Calculated properties

compound; space group; functional; result
YFe2Ge2; I4/mmm; r²SCAN; "density 6.87 g/cm³; energy above competing phases -27 meV/atom; cohesive energy 4.72 eV/atom; states at Fermi level 0.32 per eV per atom"
CuMg2InS4; I-42m; r2SCAN+rVV10; "density 3.40 g/cm³; energy above competing phases 44 meV/atom; cohesive energy 3.96 eV/atom"
AlCaNi2; Pmma, No. 51; r2SCAN+rVV10; "density 4.63 g/cm³; energy above competing phases 108 meV/atom; cohesive energy 4.22 eV/atom; states at Fermi level 0.67 per eV per atom"
AlGdY; Pnma, No. 62; r²SCAN; "density 5.61 g/cm³; energy above competing phases 11 meV/atom; cohesive energy 4.24 eV/atom; states at Fermi level 0.49 per eV per atom"
L12 LuPt3; Pm-3m, No. 221; r²SCAN; "density 18.98 g/cm³; energy above competing phases -173 meV/atom; cohesive energy 6.46 eV/atom; states at Fermi level 0.74 per eV per atom"
As3PSi2Zn2; C2, No. 5; r²SCAN; "density 4.42 g/cm³; energy above competing phases 4 meV/atom; cohesive energy 3.34 eV/atom"
CuInMgTe3; Cm, No. 8; r2SCAN+rVV10; "density 5.22 g/cm³; energy above competing phases 26 meV/atom; cohesive energy 3.21 eV/atom"
AlMnNi6; Fm-3m, No. 225; r²SCAN; "density 8.16 g/cm³; energy above competing phases 17 meV/atom; cohesive energy 4.64 eV/atom; states at Fermi level 0.54 per eV per atom"